When a sheet of Ti2STeSe2 is calculated with HSEsol (remark: doubtful: it includes the strain energy of another functional's geometry), the alloy formation energy referenced to the corresponding Ti2SSe3 and Ti2STe3 sheets is -6.094 meV atom⁻¹.